First-principles data

K2TeBr4I2 (C2/m), (001) surface, 12.9 Å film
functional: DFT (PBEsol)
electron affinity: 4.04 eV

VGaO3 (Cmcm), (110) surface, 9.0 Å film
functional: LDA+U
remark: not the ground state
magnetic moment: 0.27 μB per atom

V-Pt compound V15Pt (Pm-3m), neutral H(i) defect, 32-atom host supercell, V-rich regime
functional: PET-OMat-S (machine-learned potential)
formation energy: -0.16 eV

Fe-Pt-Pd-Ni compound Fe4Pt2Pd2Ni, (100) slab, slab thickness of about 11 Å, indexed in the ordered cell, Pd atoms nearest the surface replaced with Co
functional: DFT (PBEsol)
magnetic moment: 1.65 μB per atom

Fe-Co-Ni compound Fe5CoNi4, (110) slab, ~8 Å thick ({310} of the parent tetragonal lattice)
functional: DFT (PBEsol)
work function: 4.32 eV

sodium lead iridium hydride (NaPbIrH6) (F-43m), Sb(Pb) defect, 1 of 4 replaced
functional: AM05
net spin moment of the cell: 0.926 μB
largest spin moment on one atom: 0.218 μB

EuTiO3Cl (C2/m)
functional: HSE06 hybrid DFT
remark: doubtful
calculated band gap: 3.16 eV

Ni2MnGa (I4/mmm)
functional: DFT (PBEsol)
lattice constant a: 3.736 Å
lattice constant c: 6.665 Å
density: 8.641 g/cm³
mean distance to the nearest neighbour: 2.503 Å
shortest distance between two atoms: 2.503 Å
experiment: a = 3.852, c = 6.58 Å (non-modulated tetragonal martensite); Ni2MnGa (Fm-3m): density = 8.13 g/cm³ (single crystal)

yttrium platinum germanide (YPt2Ge) (P63/mmc), (11-20) slab, 10.8 Å slab
functional: PET-OMat-S (machine-learned potential)
surface energy: 1.17 J/m²

cesium chloride (CsCl2) (C2/m)
functional: r2SCAN meta-GGA
remark: doubtful: it includes the strain energy of another functional's geometry
formation energy: -1.57 eV per atom

Ba-Pt-Zn compound BaPtZn3 (Cmc21)
functional: r2SCAN+D3(BJ)-ATM
density of states within about 0.2 eV of the Fermi level: 0.516 states/eV per atom

Ba3Al2Ge2 (Immm), (100) surface, 4.3 Å film
functional: r2SCAN meta-GGA
density of states within about 0.2 eV of the Fermi level: 1.164 states/eV per atom

AlGa4N3As2 (P1)
functional: SCAN
remark: doubtful: it includes the strain energy of another functional's geometry
energy of mixing from Ga5N3As2 and Al5N3As2 in the C2 structure: 8.094 meV/atom

Ni4Ga3Ge (R3), neutral Ga-on-Ni antisite (next to 6 Ga, 1 Ge and 6 Ni), 32-atom cell, from the pure elements
functional: r2SCAN meta-GGA
formation energy: 2.10 eV

CsTlTe (P3m1)
functional: r2SCAN+SOC
formation energy: -0.78 eV per atom

yttrium hafnium nitride (Y5HfN6) (C2/m), (010) slab, 5.1 Å slab
functional: r2SCAN+D3(BJ)-ATM
work function: 2.26 eV